Calculated properties

| crystal | space group | case | functional | result |
|---|---|---|---|---|
| Sc5As3P | P4/nmm, #129 | - | PBEsol, fully quasi-harmonic | full-QHA αV/3 at 300 K (PBEsol) 10.7 ppm/K |
| CaRuP | P4/nmm | - | r²SCAN | calculated density 5.16 g/cm3; cohesion energy 4.84 eV/atom; N(EF) 0.69 per eV per atom |
| CsRbTe | Pnma, #62 | gap: HSE06 | the Bethe-Salpeter equation (on r²SCAN's bands) | BSE-calculated electron–hole binding energy of the lowest-lying spin-singlet exciton 0.334 eV; first bright exciton energy above S1 88 meV |
| GaAlTe5 | I-4 | - | r²SCAN+rVV10 | volume 31.7 Å^3/atom |
| TlBiOF2 | P4/nmm, #129 | - | HSE06 | computed electronic band gap 3.15 eV |
| U5AlC3 | R-3m, #166 | - | r²SCAN | volume 15.2 Å^3/atom |
| OsO2F | C2/c, #15 | - | r²SCAN+rVV10 | net magnetic moment μ 0.00 μB/atom |
| HeFe2F6 | Fm-3m | - | r²SCAN+U fit to orders, Monte Carlo | Néel temperature from energy mapping 460 K |